Crystal	System	Method	Remark	Result
reaction cyclo[CH2CH2CH2CHCH2CH2CHCH]* → cod* + H* on Al/Ir-terminated IrAl(110)	cod: 1,5-cyclooctadiene	RPBE//rev-vdW-DF2	the barrier may be too low, as DFT didn't follow the whole path	transition-state energy relative to the adsorbed reactant 0.77 eV
elementary step CH3N(CH3)CH2C(CH3)(O)O* + * → CH3N(CH3)CHC(CH3)(O)O* + H* on Cu(111)	-	r²SCAN+rVV10//rev-vdW-DF2	the same calculation in rev-vdW-DF2 missed its lab check	transition-state energy relative to the adsorbed reactant 1.07 eV
bond-breaking step H2O* → OH* + H* on oxygen-precovered rhodium (111), 7.9 O nm⁻²	1.01 nm² of surface per periodic cell	r²SCAN+rVV10//rev-vdW-DF2	the same calculation in rev-vdW-DF2 missed its lab check on clean surfaces' barriers; the layer rearranges into a higher form than its reference, and a lower one may exist; the barrier may be too high, as the path starts above the reactants' lowest state; the search may have missed a lower arrangement of the layer; the slab's lower magnetic state isn't used	transition-state energy relative to the adsorbed reactant 2.19 eV; transition-state energy relative to the separately adsorbed products 1.30 eV
the reaction CH3C(CH)CH3* → CH3C(C)CH3* + H* on Ir(111)	-	optB88-vdW//rev-vdW-DF2	the same calculation in rev-vdW-DF2 missed its lab check	transition-state energy relative to the adsorbed reactant 0.10 eV